We ran RPBE on cubic InB₃N₄ in No. 215 and found that its electron effective mass is 0.89 m_e.
When MgLa2TiO6 in P21/c (+1.5% shear strain between [010] and [100]) is calculated with LDA (remark: doubtful), the directionally averaged hole effective mass (harmonic mean) is 1.153 m_e.
When half-Heusler ZrCoBi is calculated with GW (G₀W₀@PBEsol), the computed min. direct gap is 1.709 eV.
When trigonal ScIn₂YN₄ in No. 156 is calculated with PBEsol, the crystal density is 5.609 g/cm3, the mean nearest-neighbour distance is 2.140 Å, the a is 3.645 Å, the cell parameter along the c axis is 10.79 Å and the ⟨dNN⟩ (Y site, 4-fold coordination) is 2.219 Å.
We ran revPBE on Bi2FeGaO6 in R3 and found that its magnetic moment per atom is 0.50 Bohr magnetons per atom.
We ran LDA on δ-MoN in No. 186 (at 10 GPa) and found that its density of states N(E) averaged over approximately EF ± 0.4 eV is 0.388 states/eV per atom.
We ran PBE on tetragonal ordered Mo₀.₅W₀.₅O₃ in No. 99 (-3.6% uniaxial strain along [110]) and found that its a is 5.217 Å, its crystal density is 5.395 g/cm3 and its shortest O nearest-neighbour distance is 1.703 Å.
We ran HSEsol on cubic Mn₂Ta₂O₇ in No. 227 (remark: not the ground state) and found that its magnetic moment per atom is 0.91 Bohr magnetons per atom.
When B2 AlRu is calculated with PET-OMat-S (machine-learned potential), the bulk modulus B is 195 GPa. Experimentally, AlRu (Pm-3m) has a bulk modulus of 208 GPa.
We ran r2SCAN on CrCS in Pmn21 (-0.5% uniaxial strain along [001]) and found that its density of states N(E) averaged over approximately EF ± 0.2 eV is 0.588 states/eV per atom.
When tetragonal AgAuF₄ in No. 140 (+2% biaxial strain in the (001) plane, other dimensions held) is calculated with vdW-DF-cx, the E_strained − E_unstrained is 3.369 meV/atom and the mean in-plane stress (negative in compression) is 1.771 GPa.
We ran PBE+D3(BJ) on trigonal Ta₄MoS₈ in No. 164 and found that its E_form is -1.08 eV per atom.